## alpha-Al2O3 (R-3c), C on O's site next to F on O's site, charge -3, C1 symmetry, local vibrational mode: the 2nd highest of 2
HSE06 at r²SCAN's lattice results
remark: its lab check passed, but had no case like this; may lie within the host's longitudinal optical band
harmonic wavenumber for a supercell of 80 lattice sites with single-k-point sampling: 908 cm^-1

## Ru(0001) surface with a (2×2) overlayer of O in hcp hollows at 0.25 ML coverage, band of the antisymmetric Ru-O stretch of O bonded to four Ru (the lower in wavenumber of 2 such; one mode per cell) at the reacting site after the step RuCp2 → Ru(C5H5)* + C5H5*, 1.0 nm² per periodic cell
rev-vdW-DF2 results
remark: such values missed their lab check in r2SCAN+rVV10; another conformer than in r2SCAN+rVV10; the product may have lower forms
harmonic frequency: 399 cm^-1

## α-cristobalite SiO2(101) surface with 4.9 single silanol groups per nm², band of the C-H stretch of CH2 bonded to two C (mixed with the symmetric C-H stretch of CH2 bonded to two C; one mode per cell) at the reacting site after the step O-H* + Ir(MeCp)(chd) → O-Ir(chd)* + MeCpH (chd = 1,3-cyclohexadiene), 1.6 nm² per periodic cell
rev-vdW-DF2 results
remark: such values missed their lab check in r2SCAN+rVV10; the product may have lower forms
harmonic frequency: 2925 cm^-1

## Si(110) with adsorbed H covering the rest of the surface, band of the Si-C stretch of CH3 bonded to Si (one mode per cell) at the reacting site after the step SiH3CH3(g) → SiH3* + CH3* (at two bonded surface atoms (bare Si and bare Si)), 1.3 nm² per periodic cell
DFT-PBEsol results
remark: the product may have lower forms
harmonic frequency: 676 cm^-1

## amorphous InGaZnO4 with 6.9 OH per nm², band of the Al-O stretch of O bonded to Al, Ga and In (mixed with the Ga-O stretch of O bonded to Al, Ga and In; the higher in wavenumber of 2 such; one mode per cell) at the reacting site after the step O-H* + O-AlMe2* → (O)2AlMe* + CH4 (earlier: AlMe3 monomer binds at O-H and loses Me as CH4), 1.2 nm² cell
DFT-PBEsol results
remark: such values missed their lab check in r2SCAN+rVV10; one small patch, and a learned potential made the glass; another conformer than in r2SCAN+rVV10; the product may have lower forms
harmonic frequency: 747 cm^-1

## hydroxylated m-HfO2(-111) surface (OH coverage: 2.3 nm⁻² terminal, 2.3 nm⁻² bridging), band of the bend of OH bonded to two Hf (the 2nd highest in wavenumber of 3 such; one mode per cell) at the reacting site before the step O-H* + HfCp2Cl2 → O-Hf(C5H5)2Cl* + HCl, 1.3 nm² per periodic cell
DFT-PBEsol results
remark: such values missed their lab check in r2SCAN+rVV10; other bonds also changed, which the equation doesn't show
harmonic frequency: 703 cm^-1

## 4H-SiC (P6_3mc), magnesium incorporated on the silicon sublattice paired with vanadium incorporated on the silicon sublattice, 4H polytype, charge -2, C1 symmetry, local vibrational mode: the 2nd highest of 4, mostly of atoms other than the defect's Mg, in a phonon gap
DFT (r2SCAN) results
remark: its lab check passed, but had no case like this
harmonic vibrational frequency: 704 cm^-1
ω_harm (²⁶Mg substituted for ²⁴Mg at the defect Mg): 702 cm^-1

## β-Si3N4(0001) surface terminated with 6.0 NH2 and 6.0 NH per nm², band of the N-H stretch of hydrogen-bonded NH2 bonded to Hf and Si (one mode per cell) at the reacting site after the step N-H* + HfBr4 → N-HfBr3* + HBr, 1.5 nm² per periodic cell
rev-vdW-DF2 results
remark: such values missed their lab check in r2SCAN+rVV10; the product may have lower forms
harmonic frequency: 3115 cm^-1

## ordered Hf0.5Zr0.5O2 (Pc), oxygen–oxygen defect pair (O_i–O_i), polar orthorhombic phase, Hf and Zr in alternate (001) planes, charge +2, at a 3-fold site of O, C1 symmetry, local vibrational mode: the 3rd highest of 3, mainly a stretch of O-O
DFT (r2SCAN) results
remark: its lab check passed, but had no case like this; the structure may be metastable in r2SCAN
harmonic vibrational frequency: 860 cm^-1
harmonic wavenumber for a supercell of 96 lattice sites with single-k-point sampling: 867 cm^-1
harmonic wavenumber with ¹⁸O in place of ¹⁶O at one nearby O and at the O with the shortest nearest-neighbour distance among the defect's 3: 837 cm^-1
harmonic wavenumber ν̃ with oxygen-18 substituted for one oxygen-16 atom at a distance of 1.48 Å from the defect's oxygen: 837 cm^-1

## wurtzite GaN (P63mc), B on Ga's site next to Sc on Ga's site, charge 0, Cs symmetry, local vibrational mode: the 2nd highest of 6
HSE06 at r²SCAN's lattice results
remark: may lie within the host's longitudinal optical band
harmonic vibrational frequency: 788 cm^-1

## bare molybdenum (110) substrate, band of the antisymmetric deformation of CH3 bonded to three Mo (mixed with the umbrella of CH3 bonded to three Mo; the lower in wavenumber of 2 such; one mode per cell) at the reacting site after the step Pt(MeCp)Me3 → Pt(MeCp)Me2* + Me*, 1.1 nm² per periodic cell
r²SCAN+rVV10 results
remark: such values missed their lab check in r2SCAN+rVV10; other bonds also changed, which the equation doesn't show; the product may have lower forms
harmonic frequency: 1232 cm^-1
harmonic wavenumber with deuterium substituted for hydrogen: 897 cm^-1

## diamond-cubic Ge, silicon–lithium defect pair (Si_Ge–Li_i), at the measured lattice, charge +1, C2v symmetry, local vibrational mode: the highest of 6, shared by the defect's Si and Li
hybrid DFT (HSE06) results
harmonic wavenumber for a supercell of 64 lattice sites with single-k-point sampling: 410 cm^-1